Simulation summary

the MoSi2(112) surface reaction MoF6* → MoF5* + F* (tetragonal structure, Si-terminated slab, 7.3 at./nm² of preadsorbed F) (simulation cell of 1.24 nm² in the surface plane) was studied in rev-vdW-DF2 (remark: this method missed its lab check on clean surfaces' barriers; the surface itself rearranges; the layer rearranges into a higher form than its reference, and a lower one may exist; may include a further rebuilding of the surface; the saddle is mainly another motion than the bond's breaking), where its activation barrier from the adsorbed reactant equals 0.41 eV. the reaction Rh(CH2CHCH2)(CO)2* → Rh(CH2CHCH2)(CO)* + CO* on Si-terminated MnP-type RhSi(011) (axes b < a < c) precovered with 20.2 Rh per nm² (1.58 nm² cell) was studied in optB88-vdW//rev-vdW-DF2 (remark: the same calculation in rev-vdW-DF2 missed its lab check on clean surfaces' barriers; an adsorbed state may be short-lived; it may split as it lands; the surface itself rearranges), where its activation barrier from the adsorbed reactant equals 0.12 eV. the reaction Ru(EtCp)(dmpd)* → Ru(CH3C(CH2)CHC(CH2)CH2)(EtCp)* + H* on Ru(10-15) precovered with 5.9 CO per nm² (1.69 nm² cell, dmpd: 2,4-dimethylpentadienyl) was studied in optB88-vdW//rev-vdW-DF2 (remark: the same calculation in rev-vdW-DF2 missed its lab check on clean surfaces' barriers), where its activation barrier from the adsorbed reactant equals 0.74 eV. the splitting of surface-bound PF into adsorbed fluorine and phosphorus atoms on Co/Si-terminated CoSi2(110) was studied in r2SCAN+rVV10//rev-vdW-DF2 (remark: the same calculation in rev-vdW-DF2 missed its lab check), where its activation barrier from the adsorbed reactant equals 0.42 eV.